{"formula": "surface reaction H2O(ads) + F(ads) → HF(ads) + OH(ads) on Rh(100)", "xc": "harmonic transition-state theory on rev-vdW-DF2", "remark": "this method missed its lab check on barriers; a lower minimum lies just before the saddle; no saddle was found on the path", "log10(kf/s⁻¹) at 200 °C, per site at unit coverages": 12.4, "log10(kf/s⁻¹) at 300 °C, per site at unit coverages": 12.7, "log10(kf/s⁻¹) at 400 °C, per site at unit coverages": 12.9}
{"formula": "the reaction CH3C* → CH3* + C* on Ir(100)", "xc": "harmonic transition-state theory on RPBE//rev-vdW-DF2", "log10 of the forward rate constant in s⁻¹ at 200 °C": -2.9, "log10 of the forward rate constant in s⁻¹ at 300 °C": -0.2, "log10 of the forward rate constant in s⁻¹ at 400 °C": 1.8, "lg(k_rev/s⁻¹) at 300 °C, site-normalised, unit coverages": 4.2}